Computed values

Task: estimate the rev-vdW-DF2 result for the reaction Ru(PhEt)(chd)* → Ru(PhEt)* + chd* on Ru(0001) precovered with 10.1 H per nm² (1.59 nm² cell, PhEt: ethylbenzene, chd: 1,3-cyclohexadiene) (remark: this method missed its lab check on clean surfaces' barriers; the search may have missed a lower arrangement of the layer; the clean surface's value is doubtful; only an estimate, as no saddle converged; it binds differently on the clean surface).
Answer: TS energy shift, covered minus clean surface, gas-referenced 2.31 eV

Q: What does rev-vdW-DF2 give for the reaction Mo(N(CH3)2)4* + H* → Mo(N(CH3)2)3* + HN(CH3)2* on Mo(110) precovered with 11.4 H per nm² (A = 1.75 nm²) (remark: this method missed its lab check on clean surfaces' barriers; the clean surface's cell may differ in width)?
A: The TS energy shift, covered minus clean surface, gas-referenced is 1.08 eV.